Simulation summary

InGaZnO4 in P2/m, Li on Zn's site next to Si on Ga's site, Ga and Zn ordered in rows, charge +1, spin 1/2, about C1 symmetry, nucleus: Li with 4 O at 1.92 to 2.11 Å, part of the defect, 2.02 Å from the atom with the most spin by r2SCAN on HSE06 geometries -> ⁷Li isotropic hyperfine coupling constant -2.98 MHz, dipolar HFCC A_dip of ⁷Li (A∥ = A_iso + 2A_dip) 2.16 MHz, ⁷Li quadrupolar coupling constant C_Q 0.13 MHz, integrated spin magnetization in the atom's Voronoi volume -0.006 electrons